Simulation summary

formula	symmetry	case	functional	remark	result
amorphous InGaZnO4 (a-InGaZnO4)	-	O atom (of a hydroxyl; neighbours Zn at 2.05 Å (which has 4 O), Zn at 2.09 Å (5 O), In at 2.28 Å (6 O); H at 0.971 Å; 0.97 Å from the defect) at interstitial H (charge +1; as a hydroxyl; nearest metals Zn at 2.3 Å, Zn at 2.3 Å, Zn at 2.5 Å, In at 2.6 Å and Ga at 2.9 Å)	LAK ΔSCF on r²SCAN geometries	a learned potential made the glass; without the cell's charged background, about 0.2 eV higher per unit of positive charge	O 1s XPS binding energy shift vs. the mean over O atoms in the defect-free film 2.09 eV
Pt	No. 225	H at a vacancy trap site, H coordinated by 3 Pt	r²SCAN	run without spin, though r2SCAN would give the crystal moments	shortest hydrogen-platinum distance 1.81 angstrom; off-center displacement of H from the vacancy at the nearest ideal Pt site 1.43 angstrom
bare Ir(111)	-	C atom (bonded to H and 2 C, and to Ir of the surface; C-C 1.44 to 1.45 Å, C-surface Ir 2.34 Å) of intact adsorbed CoCp2, coverage 0.98 per nm²	r²SCAN ΔSCF on r²SCAN+rVV10 geometries	its lab check passed, but had no case like this; partly dissociated, with a bond stretched by over 18%	binding energy of the C 1s photoemission line (zero at the Fermi level, calibrated using one measured line) 284.24 eV
bare tungsten(110)	-	reaction [CH3O3S]* + Hf(NMe2)4 → NMe2* + [CH3O3S]Hf(NMe2)3* (Hf(NMe2)4 = tetrakis(dimethylamido)hafnium) at a full inhibitor layer of methanesulfonic acid (bound by MeSO3H → CH3SO3* + ½ H2; 6.1 per nm²), less one molecule per cell,, 1.48 nm² surface unit cell	rev-vdW-DF2//r²SCAN+rVV10	not checked against measurements; a lower path may exist; an unconfirmed saddle	saddle-point energy relative to the isolated reactants 1.82 eV
magnesium-doped tetragonal Hf0.5Zr0.5O2 (space group P42/nmc) with Mg on 3.12% of its cation sites and compensating vacancies on 1.56% of its O sites	-	in-plane cell vectors of the polar phase's (111) plane scaled by +3% biaxial strain, own orientation of lowest energy, one special quasi-random Zr16Hf15MgO63 cell	r²SCAN+rVV10	the tetragonal cell is distorted, and is tetragonal only on average	density 7.870 g cm⁻³; effective infrared-active mode frequency 255 1/cm
As2Se3	No. 12	substitutional C impurity at the Se site, 4i Wyckoff site, 3 As neighbours, mean distance 2.64 Å, chemical potentials set to the elemental phases	r²SCAN+rVV10 with HSE06 band edges	a lower state may be missing; not checked against measurements	defect formation energy at mid-gap 3.37 eV; lowest-formation-energy charge state at midgap -2 e
Al–I bond scission on Al-terminated Al3Ti(110) (*Al(CH3CH(CH2)CH3)I2 → *Al(CH3CH(CH2)CH3)I + *I)	-	-	r²SCAN+rVV10//rev-vdW-DF2	this method puts whole depositions too far uphill; an adsorbate has partly split	ΔE_rxn (species adsorbed separately) 0.00 eV
bare ruthenium(0001)	-	reaction MoCl5 → MoCl4* + Cl* at a full inhibitor layer of (dimethylamino)trimethylsilane (bound by SiMe3(NMe2) → SiC5H14N* + ½ H2; 1.9 per nm²), less one molecule per cell,, 10 Pa gas pressure, 1.57 nm² cell	transition-state theory on r²SCAN+rVV10	not checked against measurements; with estimated vibrations	Arrhenius parameter E_a for the rate constant from the adsorbed state at 400 °C 0.71 eV; log10 of the attempt frequency for reaction from the adsorbed state in s⁻¹ at 400 °C 13.2; log10(k/s⁻¹) from the adsorbed state at 400 °C 7.9; base-10 logarithm of the per-site forward rate in s⁻¹ at 400 °C, assuming no reverse reaction 4.1
orthorhombic CaGeO3 perovskite	-	-	HSE06 on r²SCAN+rVV10 geometries	-	computed electronic band gap 3.99 eV
CH2N/β-Mo2N(001) (mixed Mo/N termination)	-	-	r²SCAN+rVV10//rev-vdW-DF2	the same calculation in rev-vdW-DF2 missed its lab check	E_form (ref. CH4(g), NH3(g), H2(g)) 0.51 eV
vacuum-separated ZrO2 (112) slab containing 6 cation planes and constructed from the tetragonal structure (space group P42/nmc)	-	indices defined for lattice constants 3.6, 3.6, 5.2 Å, nothing adsorbed, not allowed to lower its symmetry	r²SCAN+rVV10	not checked against measurements; keeps its phase only while its symmetry is held	mean surface M–(μ_3-O) bond distance 2.18 angstrom; average Bader charge of surface O_3c -1.31 e
Al-Ta co-doped m-Hf0.5Zr0.5O2 (P21/c), 6.25 cat% Al and 6.25 cat% Ta	-	fully relaxed Hf14Zr14Al2Ta2O64 supercell, one special quasi-random structure	r²SCAN	not checked against measurements	smallest of the three pseudocubic lattice parameters 5.105 angstrom; intermediate axis length of the pseudocubic unit cell 5.142 angstrom; maximum pseudocubic lattice parameter 5.317 angstrom
α-Al2O3	R-3c	Ru on Al's site, net spin 2 μB at charge +1 and 1 μB at charge 0	DD-r²SCAN	from an extrapolated curve; such barriers missed their lab check, and real ones can be far lower	ΔE_b for hole capture, q = 0 (classical, from potential energy curves along the configuration coordinate) 1.63 eV
reaction CoFCl2(g) + e⁻ → CoCl2⁺(g) + F(g) + 2e⁻	-	-	PBE0-D3(BJ)//ωB97X-D3(BJ)	not checked against measurements	thermochemical threshold E_th(0 K) 13.24 eV
c-C(CHCH)CHCHCHCHCH/Mo(321)	-	-	rev-vdW-DF2	-	shortest adsorbate-to-substrate C–Mo bond distance 2.20 angstrom; maximum C-C bond length within the adsorbate 1.48 angstrom
a-In–Ga–Zn–O with cation ratio In:Ga:Zn = 3:2:1	-	In atom (bonded to 5 O; 3.47 Å from the defect) at interstitial H (charge -1; as H on metal; nearest metals In at 1.9 Å, In at 1.9 Å, Zn at 2.7 Å, In at 3.2 Å and In at 3.3 Å)	HSE06 on r²SCAN geometries	such values missed their lab check, which had only other elements; a learned potential made the glass; usually not the lowest form at this charge	¹¹⁵In quadrupole coupling C_Q (eQV_zz/h) -332 MHz
dissociative ionization of gaseous MoCl2Br2 into MoCl2Br + Br⁺ + 2 e⁻ by electron impact	-	-	B2GP-PLYP-D3(BJ)//ωB97X-D3(BJ)	not checked against measurements	thermochemical threshold E_th(0 K) 14.67 eV
bare TiN(100) slab	-	reaction Ru(tmm)(CO)3 → Ru(tmm)(CO)2* + CO* (Ru(tmm)(CO)3 = tricarbonyl(trimethylenemethane)ruthenium) at a full inhibitor layer of pivalic acid (bound by tBuCOOH → C5H9O2* + ½ H2; 3.9 per nm²), less one molecule per cell,, 1.78 nm² surface unit cell	optB88-vdW//r²SCAN+rVV10	not checked against measurements; from a constrained structure, not a true saddle	saddle-point energy relative to the isolated reactants 1.90 eV; activation energy from the adsorbed state 2.48 eV; shift of the transition-state energy by the inhibitor, inhibited less uninhibited surface, each at its best site 2.47 eV
Si	No. 227	tensile loading in the [210] direction, uniaxial stress state	r²SCAN	-	true axial stress σ_t under 15% tensile strain 18.9 GPa; true axial stress σ_t under 17.5% tensile strain 20.6 GPa; true axial stress σ_t under 20% tensile strain 21.7 GPa; true axial stress σ_t under 22.5% tensile strain 21.9 GPa; true axial stress σ_t under 25% tensile strain 21.8 GPa
rocksalt YS	No. 225	(111) surface orientation, [10-1] transport direction, no grain boundaries, purely diffuse surface scattering	r²SCAN + a Boltzmann size-effect model	not checked against measurements; its bulk resistivity comes from a calculation that missed its lab check	thin-film resistivity at 295 K and 5 nm thickness 34.7 uOhm cm; thin-film resistivity at 295 K and 10 nm thickness 28.8 uOhm cm; thin-film resistivity at 295 K and 20 nm thickness 26.0 uOhm cm
one Ne atom on free-standing monolayer 1H-MoS2 with O in place of one S of the upper face	-	-	transition-state theory on HSE06-D3(BJ) on r²SCAN+rVV10 geometries	not checked against measurements; bonds of the sheet break open; new bonds form within the sheet; assumes that the spin changes freely; rough, by a factor of ten or more; no tunnelling	log10 of the permeation rate per pore in s⁻¹ from the gas at 1 bar and 25 °C -134.5; log10 of the permeation rate per pore in s⁻¹ from the gas at 1 bar and 400 °C -56.1
the reaction Ni(tmeda)Cl* + AlH(CH3)2Cl* → Ni(tmeda)(CH3)Cl* + AlH(CH3)Cl* on Al/Ni-terminated NiAl(110)	-	tmeda: tetramethylethylenediamine	harmonic transition-state theory on RPBE//rev-vdW-DF2	a bond is so stretched that an adsorbate may be little more than its pieces; only an estimate, as no saddle converged; further bonds break past the saddle	base-10 logarithm of the per-site reverse rate constant in s⁻¹ at 300 °C and unit coverages 0.1
aqueous-phase [Ni(C2H3N)(H2O)5]2+	-	octahedral, triplet, ligand bound by 1 N; ligand, in any protonation state: acetonitrile	ωB97M-V/SMD//B3LYP-D4 with 12 explicit outer waters	-	net IAO charge on the outer-sphere waters 0.59 e
the reaction SiH2N(CH3)2* → N(CH3)2* + SiH2* on Si-terminated Mo3Si(110)	-	-	harmonic transition-state theory on r²SCAN+rVV10//rev-vdW-DF2	the same calculation in rev-vdW-DF2 missed its lab check on barriers; further bonds break past the saddle	log10 of the forward rate coefficient in s⁻¹ at 200 °C 6.1; log10 of the forward rate coefficient in s⁻¹ at 300 °C 7.5; log10 of the forward rate coefficient in s⁻¹ at 400 °C 8.5; base-10 logarithm of the per-site reverse rate constant in s⁻¹ at 300 °C and unit coverages 9.8
Sr-doped antipolar orthorhombic Pbca HfO2 with 3.12% Sr on the cation sites and 1.56% charge-compensating O vacancies on the O sites	-	in-plane cell vectors of the polar phase's (111) plane scaled by -1% biaxial strain, own orientation of lowest energy, one special quasi-random Hf31SrO63 cell	r²SCAN+rVV10	not checked against measurements	relative energy with respect to the ferroelectric Pca2_1 film -23.0 meV per formula unit
4H-SiC	-	vacancy-mediated Se diffusion on the Si sublattice, path: the lowest for long-range travel within one plane, charge +1	r²SCAN	not checked against measurements	diffusion energy barrier 5.97 eV
bare anatase TiO2(101)	-	ordered monolayer of the amine C6H7N (R-NH2 → RNH2*, R = phenyl), 2.58 molecules per nm², 1 per cell	rev-vdW-DF2	this kind of calculation missed its lab check; such tilts were far too large	tail-group tilt (from surface normal) 61 deg
Br-covered Si(001)-2×1	-	neutral Ge atom on Si's site, 2.36 nm² cell	r²SCAN+rVV10	this method missed its lab check	surface-layer segregation energy, referenced to the ninth layer, negative if favourable 0.20 eV; segregation energy from layer 9 to layer 2, negative if favorable -0.03 eV; ΔE(9→3) between dimer rows, negative when favorable -0.02 eV; E_seg(9→3), site below a dimer row, negative = favourable 0.02 eV; layer-9-to-layer-4 segregation energy, inter-row position, negative values favour segregation -0.03 eV; ΔE_seg (L9 → L4, sub-dimer-row site), <0 favourable 0.03 eV
gaseous Si(OH)(OMe)2	-	name: hydroxodimethoxosilicon	ωB97M-V without VV10//ωB97X-D3(BJ)	-	μ 0.87 D
1.56 at.% B-substituted Si (Fd-3m, impurity density 7.7×10²⁰ cm⁻³)	-	periodic neutral impurities, r2SCAN lattice of the undoped host	r²SCAN	not checked against measurements	(E_VBM − E_F)_SOC − (E_VBM − E_F)_noSOC for the rigid-band pristine host with the same number of holes 0.015 eV
gas-phase abstraction from IrH(CO)4 by OH to form Ir(CO)4 and H2O	-	-	transition-state theory with Eckart tunneling on r²SCAN-D4//ωB97X-D3(BJ)	not checked against measurements; overstated, as the saddle lies below the reactants; strong spin-orbit coupling is left out	log₁₀ of the second-order rate constant (cm³ molecule⁻¹ s⁻¹) in the infinite-pressure limit at 100 °C -10.3; log₁₀ of the second-order rate constant (cm³ molecule⁻¹ s⁻¹) in the infinite-pressure limit at 200 °C -10.6; log₁₀ of the second-order rate constant (cm³ molecule⁻¹ s⁻¹) in the infinite-pressure limit at 300 °C -10.7; log₁₀ of the second-order rate constant (cm³ molecule⁻¹ s⁻¹) in the infinite-pressure limit at 400 °C -10.9
cyclo-[C(CHCH3)CHCHCHCH] on Al-terminated RuAl(100)	-	-	rev-vdW-DF2	-	shortest adsorbate-to-substrate C–Al bond distance 2.13 angstrom; maximum C-C bond length within the adsorbate 1.52 angstrom